Computed values

AgO (silver(II) oxide) (space group P42/mmc)
functional: LDA
lowest optical phonon frequency at Γ (imaginary shown as negative): 120.4 cm⁻¹

ordered Cd0.5Zn0.5S0.5Se0.5 (space group R3m)
functional: PBEsol
lowest optical phonon frequency at Γ (imaginary shown as negative): 45.42 cm⁻¹

rock-salt ScN (space group Fm-3m), +0.75% shear strain between [001] and [110]
functional: PBE
lowest optical phonon frequency at Γ (imaginary shown as negative): 282.9 cm⁻¹

marcasite-type RuAs2 (space group Pnnm), +1% biaxial strain in the (001) plane
functional: PBE
lowest optical phonon frequency at Γ (imaginary shown as negative): 123.1 cm⁻¹

In2GaAsSb2 (space group P3m1)
functional: optB88-vdW
lowest optical phonon frequency at Γ (imaginary shown as negative): 31.05 cm⁻¹

ReO3-type tungsten trioxide, +2% equibiaxial strain in (110)
functional: revTPSS
lowest optical phonon frequency at Γ (imaginary shown as negative): -369.2 cm⁻¹

CuBiCl4 (space group C2/m)
functional: LDA
remark: doubtful: it relaxed to a cell whose proportions differ from the given one's by over 8%
lowest optical phonon frequency at Γ (imaginary shown as negative): 14.80 cm⁻¹

Sr2SiCO6 (space group R32), +1% equibiaxial strain in (0001)
functional: PBE
lowest optical phonon frequency at Γ (imaginary shown as negative): 85.58 cm⁻¹